DFT results

elemental silicon (Si), (001) surface, 15.0 Å layer with hydrogen surface passivation | DFT (PBE) | VBM depth below vacuum: 4.92 eV